When NH₂ elimination from gaseous WCl(NH₂)⁺ yielding WCl⁺ is calculated with ωB97M-V//ωB97X-D3(BJ) (remark: not checked against measurements), the energy change on dissociation at 0 K is 4.82 eV.

When substitutional La (La(Ge)) in Ge is calculated with r²SCAN with HSE06 band edges (remark: a further charge may be stable; this method missed its lab check), the most positive stable charge is 1 e and the q_min (lowest stable charge state) is -1 e.

When the reaction H2O(g) → OH* + H* (dissociative adsorption; OH goes to the In atom and H to the P atom) at the two atoms of one dimer (bare In and bare P) on (2×4) mixed-dimer phase of the bare InP(001) surface (in-plane supercell area 2.77 nm²) is calculated with RPBE//r²SCAN+rVV10 (remark: not checked against measurements), the precursor-state adsorption energy before reaction (negative = bound) is -0.21 eV and the ΔE_rxn from the separated reactants to the product is -0.15 eV.

When an S atom (in C2H5S; bonded to C, and to Ti of the surface; accepting an H bond from O) of the adsorbed product of the step OH* + EtSH → SEt* + H2O on hydroxylated anatase TiO₂(001) surface (4.7 terminal OH/nm²) (adsorption density 0.78 nm⁻²) is calculated with HSE06 ΔSCF on r²SCAN+rVV10 geometries (remark: its lab check passed, but had no case like this; the real surface's full reconstruction is left out; the product may have lower forms), the S 2p3/2 XPS peak position on a binding-energy scale zeroed at the adsorbate-free surface's vacuum level and calibrated with one measured line is 167.12 eV.

When the surface reaction C₂H₂* + O* ⟶ CHC* + OH* on the Co(0001) slab is calculated with RPBE//rev-vdW-DF2 (remark: not checked against measurements), the reaction energy for separately adsorbed reactants and products is 0.58 eV.

When CN on Si-terminated NiSi₂(111) is calculated with rev-vdW-DF2 (remark: this method missed its lab check), the E_form (ref. CH₄(g), NH₃(g), H₂(g)) is 2.59 eV.

When the aqueous half-reaction [Ru(OH)4(H2O)2] + e⁻ ⇌ [Ru(OH)4(H2O)2]⁻ is calculated with PBE0-D3(BJ)/SMD//B3LYP-D4 with 12 explicit outer waters (remark: the method's mean absolute error on like measurements is 0.19 V), the standard reduction potential vs. SHE is 0.12 V.

When R_h^h-stacked bilayer MoS₂ (AbA AbA) (under +2% biaxial strain, stacking listed bottom to top, anions in uppercase) is calculated with DFT-LDA (remark: not checked against measurements), the ΔE relative to AbA BcB stacking is 76.45 meV per unit cell and the interlayer distance between facing atomic planes is 3.649 angstrom.

When a hydroxyl's H at interstitial H (charge -1; with two electrons trapped on metals) in amorphous InGaZnO4 of low density (4.75 g/cm³) is calculated with HSE06 on r²SCAN geometries (remark: such values missed their lab check, which had only other elements; a learned potential made the glass; some sites may ionize in a larger cell; some sites include a lasting rearrangement of the glass; most sites are probably less stable than at charge +1), the size of the quadrupole coupling C_Q of ²H (mean over the 5 sites where its O is bonded to 1 In, 1 Ga and 1 Zn) is 0.285 MHz, the mean abs(C_Q) for ²H over the 6 sites whose O is coordinated to 1 In + 1 Zn is 0.258 MHz and the mean abs(C_Q) for ²H over the 3 sites whose O is coordinated to 1 In + 2 Zn is 0.290 MHz.

When the etch step (*O)2TiF2 + H2O(g) → (*O)TiF2(OH) + *OH (H2O breaking the Ti-O back bond; once the site has reacted with 1 HF; Ti in place of the reacting Si atom; the site also has a dative bond to *OH) on (101)-oriented α-cristobalite SiO₂ with 4.9 single surface silanol groups per square nanometer (A_cell = 1.63 nm²) is calculated with r²SCAN+rVV10, the zero-point energy term ΔZPE in the reaction barrier from the adsorbed state is -0.04 eV, the ZPE(TS) − ZPE(separated reactants) is 0.07 eV, the zero-point energy correction to the adsorption energy prior to reaction is 0.11 eV and the ΔZPE of reaction, from isolated reactants to product is 0.07 eV.

We ran ωB97M-V//PBE0-D3(BJ) on the gas-phase reaction GeH3(SH) → GeH3 + SH (remark: not checked against measurements) and found that its bond dissociation enthalpy at 298 K is 322.1 kJ mol⁻¹, its ΔG (298 K, 1 bar) is 281 kJ mol⁻¹, its ΔG (500 K, 1 bar) is 253 kJ mol⁻¹ and its ΔG (700 K, 1 bar) is 225 kJ mol⁻¹.

When the gas-phase reaction Sb(NEt2)3 + NH3 → Sb(NH2)(NEt2)2 + HNEt2 is calculated with PBE0-D3(BJ) (remark: not checked against measurements), the heat of reaction at 298 K (ΔH, negative if exothermic) is 0.8 kJ mol⁻¹ and the reaction entropy ΔS_r (298 K, 1 bar) is 41 J/(mol K).